DFT results

formula, space group, method, remark, highest Γ-point phonon frequency [cm⁻¹]
alpha-BaO14P4V2, -, r2SCAN+U, without LO-TO splitting, 1243
aluminogermanate sodalite Al3Ge3ILi4O12, -, r²SCAN, without LO-TO splitting, 919
Ba4Hf3O12Ti, "Amm2, no. 38", r²SCAN, without LO-TO splitting, 728
BaAg6O4, Pnna, r²SCAN, without LO-TO splitting, 536
Er4Rh7Sb6, "Im-3m, no. 229", r²SCAN, without LO-TO splitting, 218
BCu2GaS4, "I-4, no. 82", r²SCAN, without LO-TO splitting, 599
BiO19Ta7, "P-6c2, no. 188", r²SCAN, without LO-TO splitting, 992
F12Hf3K2O, "R-3m, no. 166", r²SCAN, without LO-TO splitting, 687